Calculated properties

RPBE at r2SCAN's lattice gives the (C_{Si}–O_{i}) defect complex in alpha-quartz silica [P3221, trigonal] (charge 0, C1 symmetry, local vibrational mode: the 2nd highest of 5, in a phonon gap) (remark: its lab check passed, but had no case like this) a ν_harm of 979 1/cm. rev-vdW-DF2 predicts that the band of the bend of SiH bonded to three Si (4 modes per cell) at the reacting site before the step Cl* + H* → HCl(g) (at two bonded surface atoms (Si-Cl and Ge-H)) on otherwise H-terminated Si(110) (in-plane cell area of 1.3 nm²) has an intensity-weighted mean harmonic frequency of 603 1/cm.